With GGA-PBEsol, we obtain for hexagonal Ti10Sn3Sb3(10-12) surface (P-62m) a γ_surf of 1.40 J m-2.

Calculations on the (010) surface of As4S3 (Pnma) with r2SCAN+rVV10 yield an ionization potential of 6.03 eV.

With r²SCAN, we obtain for TiIrZn (P-3m1) a ρ of 11.63 g/cm3, a signed distance to the hull of all other phases (positive above) of -33 meV per atom, a cohesion energy of 5.13 eV per atom and a N(E_F) of 0.23 per eV per atom.

With r2SCAN+DMFT at 600 K with a fixed double counting, paramagnetic, we obtain for tetragonal Fe6CoAl (P4/mmm) a DMFT spectral gap in the paramagnetic state of 0.0 eV, a maximum DMFT instantaneous local moment √⟨m_z²⟩ of 2.46 μB and a maximum persistent local magnetic moment along one axis in the paramagnetic state (DMFT) of 2.06 μB.